Computed values

Calculations on Ba<sub>3</sub>P<sub>14</sub> [P2<sub>1</sub>/c] with diffusion Monte Carlo on cohesion (with LDA's fixed nodes) yield an E<sub>coh</sub> (DMC) of 3.65 eV/atom.
Calculations on AlRb<sub>6</sub>Sb<sub>3</sub> [P2<sub>1</sub>/m] with diffusion Monte Carlo on cohesion (with LDA's fixed nodes) yield an E<sub>coh</sub> (DMC) of 2.12 eV/atom.
Calculations on zinc-blende magnesium telluride with diffusion Monte Carlo on cohesion (with LDA's fixed nodes) yield an E<sub>coh</sub> (DMC) of 3.09 eV/atom. Experimentally, MgTe (phase not stated) has a cohesive energy of 571 kJ/mol (heats of formation).
Calculations on As<sub>2</sub>Te<sub>2</sub>Se [P2<sub>1</sub>/c] with diffusion Monte Carlo on cohesion (with LDA's fixed nodes) yield an E<sub>coh</sub> (DMC) of 2.64 eV/atom.